{"compound": "dissociation of adsorbed SiH₂OCH₃ into adsorbed CH₃O and SiH₂ on the Si-terminated TaSi₂(101̄2) surface", "method": "harmonic transition-state theory on rev-vdW-DF2", "remark": "this method missed its lab check on barriers", "log10 of the reverse rate constant in s⁻¹ at 300 °C, per site at unit coverages": 9.2}
{"compound": "elementary step *SiH₃N(C(CH₃)(NCH(CH₃)₂))(CH(CH₃)₂) → *SiH₃ + *iPr-amd on the Si termination of NiSi₂(111)", "system": "iPr-amd: N,N'-diisopropylacetamidinate", "method": "harmonic transition-state theory on RPBE//rev-vdW-DF2", "log10 of the reverse rate constant in s⁻¹ at 300 °C, per site at unit coverages": -3.1, "log10 of the probability of reaction per surface impingement from the gas at 300 °C": -21.3}